Simulation summary

| compound | space group | system | method | result |
|---|---|---|---|---|
| NbOI2 | C2, #5 | - | G0W0 from r2SCAN (with r2SCAN's spin-orbit coupling added) | calculated lowest direct G₀W₀ quasiparticle gap including SOC 1.91 eV; smallest vertical gap minus band gap by single-shot GW including spin-orbit effects 0.08 eV |
| Ti3Co2Cd | Fd-3m, #227 | - | r²SCAN | αV/3 at 300 K (r2SCAN, full QHA) 10.5 ppm/°C; proportion of the positive part of the thermal expansion coefficient α at 300 K cancelled by phonons with Grüneisen parameter γ < 0, from the r2SCAN functional 0.00 %; estimated high-T (∂P/∂T)_V from r2SCAN 4.24 MPa/K |
| Nb3Tc4Ga2 | I4/mmm | - | r²SCAN | calculated energy band gap 0.0 eV |
| TlBr3 | Cccm | temperature: 300 | Boltzmann equation in r2SCAN | directionally averaged lattice thermal conductivity κL at 300 K from the r2SCAN phonon BTE 0.40 W/(m·K); minimum over directions of the lattice thermal conductivity κl at 300 K from r2SCAN Boltzmann transport 0.30 W/(m·K); lattice thermal conductivity anisotropy ratio κ_max/κ_min at 300 K (BTE, r2SCAN) 1.64; r2SCAN average phonon linewidth-to-frequency ratio at 300 K 7.1 % |